DFT results

r2SCAN with HSE06 band edges gives a Cr-for-Zn substitution (CrZn) in CdZn2S3 (space group No. 9) (site 4a: 0.0 0.25 0.5) a zero phonon line (electron capture at charge +1) of 1.66 eV, a relaxation energy (electron capture at charge +1) of 0.41 eV, a mean phonon energy (electron capture at charge +1) of 32 meV, a lower bound on the Huang Rhys factor (electron capture at charge +1) of 12.8, a classical barrier to nonradiative capture (electron capture at charge +1) of 0.94 eV and an emission peak if radiative (electron capture at charge +1) of 1.25 eV.

r2SCAN with HSE06 band edges predicts that a Mg-for-In substitution (MgIn) in Ag2InAlO4 (space group No. 164) has a unpaired electrons (charge 0) of 1 and a unpaired electrons (charge -1) of 0.00.